Simulation summary

compound & space group & theory & energy of formation [eV/atom] \\
\hline
Hf-Pd-In compound HfPd$_{6}$In & P4/mmm, No. 123 & DFT (r2SCAN) & -0.72 \\
strontium yttrium sulfide (SrY$_{4}$S$_{5}$) & C2/m, No. 12 & DFT (r2SCAN) & -2.28 \\
HfTiSbP & P$\bar{3}$m1, No. 164 & DFT (r2SCAN) & -1.05 \\
La$_{6}$Si$_{2}$PBr$_{3}$ & C2/m, No. 12 & r2SCAN+rVV10 & -1.51 \\
potassium bismuth gallium iodide (K$_{2}$BiGaI$_{6}$) & R3, No. 146 & r2SCAN+rVV10 & -0.92 \\
Sr-Rh-Au-Sn compound Sr$_{2}$Rh$_{4}$AuSn$_{3}$ & P$\bar{4}$m2, No. 115 & DFT (r2SCAN) & -0.59 \\
Mg-Co-Al compound Mg$_{2}$Co$_{2}$Al & Immm, No. 71 & DFT (r2SCAN) & 0.02 \\
Y-Au-Cd-In compound Y$_{2}$Au$_{4}$CdIn & P4/mmm, No. 123 & DFT (r2SCAN) & -0.74 \\